* monoclinic CuRuSe4 [P21/c]: r2SCAN, with independent particles imaginary part of the film's refractive index at 365 nm 2.16, film refractive index at 365 nm 3.06
* monoclinic InSb3S6 [P21/m]: HSE06 calculated band gap 1.03 eV
* monoclinic Tc9Ni [P21/m]: r²SCAN cell volume per atom 13.8 Å^3/atom
* rhombohedral LuSc5Ag6Sb8 [R3m], nonmagnetic calculation: r2SCAN+rVV10 D_calc 6.98 g/cc, cohesive energy 3.92 eV atom⁻¹, density of states at the Fermi energy 0.127 per eV per atom
* cubic Sr3SnO4 [I-43m]: r²SCAN formation enthalpy -2.60 eV atom⁻¹
* cubic SnTe3O8 [Ia-3], gap: G0W0: the Bethe-Salpeter equation (on r2SCAN's bands, from G0W0's gap) calculated excitation energy of the lowest bright exciton (using the G0W0 quasiparticle gap) 4.70 eV
* tetragonal ordered Cs0.5K0.5I [P4/nmm]: r2SCAN+rVV10 incompressibility 12 GPa
* BeB2S4 [Pc]: r²SCAN formation enthalpy -0.67 eV atom⁻¹
* LiMgScTeSe2 [R3m], (01-15) surface: r²SCAN surface formation energy 0.45 J/m^2
* Mn6TeO12 [R-3], temperature: 300: HSE06 HSE06-BTE ratio of four-phonon to total scattering for heat-conducting modes at T = 300 K 15.8 %, Λ at κ_cum/κ_L = 0.5 (HSE06 phonon BTE, 300 K) 39.7 nm
* tetragonal MgHg2 [P4/nmm], (111) facet: r²SCAN surface formation energy 0.34 J/m^2
* rhombohedral Ba4PbBi3O12 [R-3]: r2SCAN+rVV10 magnetic moment per atom 0.00 μB per atom